[r2SCAN+rVV10] glassy HfSiO4, reaction Hf-O + H2O → Hf-OH + H-O of one molecule with one Hf-O bond, precursor complex for attack at the Hf of one HfO6 unit, on a typical 2.07 Å bond whose leaving O is shared by 3 Hf at 98° and 138° to it (remark: a learned potential made the glass; other bonds change too): distance from the attacked Hf to the leaving O = 2.08 Å, distance from the attacked Hf to the molecule's O = 5.41 Å, distance from the molecule's O to the transferred H = 0.99 Å, distance from the leaving O to the transferred H = 6.54 Å
[optB88-vdW//rev-vdW-DF2] reaction Ti(CH3CH(CH3)O)3(CH3C(CH3)O)* → Ti(CH3CH(CH3)O)3* + CH3C(CH3)O* on Al-terminated Al3Ti(110) (remark: the same calculation in rev-vdW-DF2 missed its lab check): activation barrier from the adsorbed reactant = 1.04 eV
[r2SCAN] bixbyite scandium oxide, complex of an oxygen-site vacancy and an oxygen-site vacancy, charge 0, atom: Sc with 4 O at 2.12 Å, 2.1 Å from the defect (remark: leaves out electrons in basins with no nucleus): Bader charge of Sc (ground state) = 1.56 e, change in the Bader charge of Sc (from the perfect crystal) = -0.51 e
[rev-vdW-DF2] decomposition of surface-bound CH2C(CH)OH to surface-bound CH2C(CH)O and hydrogen adatom on Ru(0001) (remark: not checked against measurements): reaction energy (each species adsorbed separately) = -0.26 eV
[r2SCAN] asymmetric 40.5° grain boundary (5 -14 3)/(-5 -13 6) (Σ23) in CsCl-type RuAl (remark: not checked against measurements): grain boundary energy = 1.68 J/m²
[PBE0-D3(BJ)] gas-phase reaction RhI3 → RhI2 + I (remark: not checked against measurements; a ground state's spin is unsure): bond dissociation enthalpy at 298 K = 161.8 kJ/mol, reaction entropy at 298 K and 1 bar = 130 J/(mol K)
[LDA] a (001) superlattice of rutile TiO2 and SiO2, 5 and 1 cation planes in turn, stress-free, space group C2/m, the ideal rutile cell's axes a ≤ b, single domain at 0 K and fixed strain (remark: the same calculation in r2SCAN+rVV10 missed its lab check; undoped rutile TiO2 comes out much too soft): lowest principal static permittivity = 73.9, middle principal static permittivity = 79.1, highest principal static permittivity = 123
[r2SCAN+rVV10] freestanding monolayer h-BN with Sb substituted at the N site: most stable charge with Fermi level in mid gap = 0.00 e